Q: What does N12 give for the (311) fluorite-type PtIn2 surface (5.8 Å film)?
A: The WF is 3.97 eV.